DFT results

| formula | symmetry | system | functional | remark | result |
|---|---|---|---|---|---|
| amorphous In-Ga-Zn oxide (In:Ga:Zn = 2:1:3) | - | O atom (bonded to 2 In and 1 Zn; to 3 In and 1 Zn without the defect; 2.85 Å from the defect) at an O vacancy holding one H (charge +1; as H on metal; the missing O was bonded to 2 In and 2 Zn; nearest metals In at 1.9 Å, Zn at 1.9 Å, In at 2.4 Å, Zn at 2.4 Å and Zn at 3.7 Å) | HSE06 on r²SCAN geometries | such values missed their lab check; a learned potential made the glass | quadrupole coupling C_Q of ¹⁷O -4.84 MHz |
| zinc-blende GeSi | F-43m | interstitial Cu | DD-RSH-CAM | a lower state may be missing; a less sure level; may be too deep; less sure for a partly filled d or f shell; this method missed its lab check | transition level above valence band (+1/0) 0.88 eV; transition level below conduction band (+1/0) 0.12 eV |